r²SCAN predicts that a (2 1 1) slab of tungsten molybdenum antimonide W24Mo7Sb [No. 225] has a surface energy γ of 3.4 J/m2. r²SCAN predicts that the intermetallic Li3MgAg6 (1 1 3) surface [No. 11] has a surface energy γ of 0.8 J/m2. r2SCAN+U predicts that the MoP2O7 (1 3 -1) surface [No. 5] has a surface energy γ of 0.8 J/m2. r2SCAN+rVV10 predicts that the intermetallic Zr3Cd (1 1 1) surface [No. 221] has a surface energy γ of 1.8 J/m2. r²SCAN gives a (1 1 1) slab of copper hafnium tin sulfide Cu8HfSn3S12 [No. 1] a surface energy γ of 0.4 J/m2. r2SCAN+rVV10 gives a (10-13) slab of strontium zinc antimonide SrZn2Sb2 [No. 164] a surface energy γ of 0.6 J/m2. r2SCAN+rVV10 gives the LaSbS (0 0 1) surface [No. 129] a surface energy γ of 0.8 J/m2. r²SCAN gives the intermetallic LaScCu4 (10-13) surface [No. 191] a surface energy γ of 1.3 J/m2. r2SCAN+rVV10 predicts that the (123) surface of Cu2ZnGeTe4 [I-4] has a surface energy γ of 0.6 J/m2. r²SCAN predicts that a (1 1 1) slab of uranium molybdenum carbide UMoC2 [No. 62] has a surface energy γ of 2.3 J/m2. r²SCAN predicts that a (0 1 0) slab of samarium indium sulfide SmInS3 [No. 26] has a surface energy γ of 0.4 J/m2. r²SCAN gives the InSbO3 (1 1 0) surface [No. 33] a surface energy γ of 0.7 J/m2.